formula & symmetry & theory & result \\
\hline
C10H9BrClNO2 & P21 & r²SCAN+rVV10 & electron DOS mass m$_{de}$ 4.6 m_e; effective density of states at the conduction band edge at 300 K 2.5e+20 cm^-3; energy offset of the second conduction band from the first 0.08 eV; effective mass (holes) 10 m_e; hole density-of-states effective mass 7.4 m_e; effective density of states at the valence band edge at 300 K 5e+20 cm^-3 \\
YbGa2Se4 & Cccm & r²SCAN+rVV10 & fraction of incident sunlight absorbed by an opaque specimen 77 %; visible light transmission (VLT) through a 10 nm film 78 %; hyperbolic window width 0.00 eV; interband ε$_{2}$ averaged over 800–2500 nm 2.8 \\
BiSn$_{4}$In$_{4}$ & I4/mmm & r2SCAN meta-GGA & imaginary dielectric function ε$_{2}$ (interband only) at 0.5 eV 177; imaginary dielectric function ε$_{2}$ (interband only) at 0.75 eV 107; imaginary dielectric function ε$_{2}$ (interband only) at 1 eV 80; imaginary dielectric function ε$_{2}$ (interband only) at 1.25 eV 50; imaginary dielectric function ε$_{2}$ (interband only) at 1.5 eV 40; imaginary dielectric function ε$_{2}$ (interband only) at 2 eV 26 \\
Mg$_{2}$Si & P4/nmm & r2SCAN meta-GGA & mean atoms-in-molecules (AIM) basin volume for Mg 7.0 Å³; mean atoms-in-molecules (AIM) basin volume for Si 45.7 Å³ \\
MgSb2F12 & C2 & r²SCAN+rVV10 & average partial charge on magnesium by Bader partitioning 1.81 e; average partial charge on antimony by Bader partitioning 3.40 e; average partial charge on fluorine by Bader partitioning -0.72 e \\
Cu$_{3}$Si & Cmmm & r2SCAN meta-GGA & bare Drude plasma energy 7.85 eV; lowest bare plasma energy over all polarisations 7.36 eV; position of the lowest plasmon resonance 16.91 eV; LSPR quality factor −ε′/ε″ (λ = 633 nm) 0.67; fraction of incident sunlight absorbed by an opaque specimen 27 %; visible light transmission (VLT) through a 10 nm film 22 % \\
NpPtCaO$_{6}$ & P$\bar{3}$1c & r2SCAN meta-GGA & volume magnetization μ$_{0M}$ 0.094 T \\
Pt2GaSn & P21/m & r2SCAN meta-GGA & single-crystal elastic constant C44 61.8 GPa; single-crystal elastic constant C55 32.6 GPa; single-crystal elastic constant C66 71.2 GPa; single-crystal elastic constant C15 -20.3 GPa; single-crystal elastic constant C25 -14.2 GPa; single-crystal elastic constant C35 -13.0 GPa \\
(C$_{4}$H$_{4}$N$_{2}$)(C$_{4}$H$_{4}$O$_{4}$) & P$\bar{1}$ & r²SCAN+rVV10 shifted to the HSE06 gap & optical absorption edge at 1 μm⁻¹ (direct transitions only) 4.47 eV; calculated absorption onset relative to the band gap 0.08 eV; optical absorption edge at 10 μm⁻¹ (direct transitions only) 4.97 eV; coefficient of direct absorption for 589 nm light 0.00 per μm; theoretical maximum power conversion efficiency of a 0.5 μm thick solar cell from direct absorption 0.0 % \\
U4Re7Si6 & Im-3m & r2SCAN meta-GGA & on-site magnetic moment m_U 0.75 Bohr magnetons \\
BiY$_{7}$Se$_{5}$ & Cmcm & r²SCAN+rVV10 & V/N 25.3 Å3/atom \\
Zr4Au3 & I4/mmm & r2SCAN meta-GGA & imaginary dielectric function ε$_{2}$ (interband only) at 0.5 eV 60; imaginary dielectric function ε$_{2}$ (interband only) at 0.75 eV 32; imaginary dielectric function ε$_{2}$ (interband only) at 1 eV 24; imaginary dielectric function ε$_{2}$ (interband only) at 1.25 eV 27; imaginary dielectric function ε$_{2}$ (interband only) at 1.5 eV 30; imaginary dielectric function ε$_{2}$ (interband only) at 2 eV 22 \\